First-principles data

[PET-OMAD-S (machine-learned potential)] Li2AlO2F (space group P-3m1, No. 164): K0 = 120 GPa
[LDA (VWN)] Al2Si2TeS (space group P2/m, No. 10): calculated energy band gap = 0.91 eV
[LDA] PbHgBr2I2 (space group C2/m): atomic volume = 33.5 Å³ per atom
[MACE-MPA-0 (machine-learned potential)] Ga4BAs5 (space group R3m, No. 160): modulus of rigidity (Hill average) = 35.69 GPa, Hill-averaged Young's modulus = 91.70 GPa, elastic stiffness constant C11 = 123.4 GPa, elastic stiffness constant C12 = 49.62 GPa, elastic stiffness constant C13 = 38.37 GPa, elastic stiffness constant C33 = 139.4 GPa
[r2SCAN] ZrIrBi (space group F-43m) (remark: without LO-TO splitting): highest phonon wavenumber at q = 0 (without LO–TO splitting) = 182 1/cm
[PET-OMat-S (machine-learned potential)] GeSi5N8 (space group F-43m), +1.6% uniaxial strain along [111]: atomic volume = 8.8 Å³ per atom
[r2SCAN+rVV10] IrMnTe4 (space group P2/m): lowest zone-centre optic mode frequency (negative when imaginary) = 65.88 1/cm
[PBEsol] GeSi6C7 (space group I-4m2, No. 119), using the SnSi6C7 cell parameters: calculated energy band gap = 1.26 eV
[HSEsol] TiTa2SiC4 (space group P3m1): elastic stiffness constant C33 = 374.8 GPa, elastic stiffness constant C44 = 61.21 GPa, Poisson's ratio νH in the Hill approximation = 0.321, longitudinal sound speed in the polycrystalline material = 6.445 km s⁻¹, polycrystalline transverse sound velocity = 3.309 km s⁻¹, Debye temperature ΘD from the average sound velocity = 474.8 K
[r2SCAN] VFeCoGa (space group F-43m, No. 216), (001)-plane biaxial strain: +0.8% (remark: doubtful): magnetic moment per atom = 0.27 μB/atom
[r2SCAN] HgGa2Se2Te2 (space group C2, No. 5): reciprocal of the direction-averaged inverse hole effective mass = 0.237 m_e
[PBEsol] MgCd2Nd (space group Fm-3m, No. 225): formation enthalpy = -0.31 eV atom⁻¹
[rev-vdW-DF2] TaW3B4 (space group Pmm2, No. 25): density of states N(E) averaged over approximately EF ± 0.2 eV = 0.353 states/eV per atom
[RPA@r2SCAN] LaCuP2 (space group I-4m2, No. 119) (remark: doubtful: it includes the strain energy of another functional's geometry): formation enthalpy = -0.89 eV atom⁻¹
[SCAN] NaInSnO4 (space group I-4): calculated Eg^dir = 2.353 eV
[SevenNet-0+D3(BJ) (machine-learned potential)] In2Ga2SeS2Te (space group Cm): atomic volume = 26.8 Å³ per atom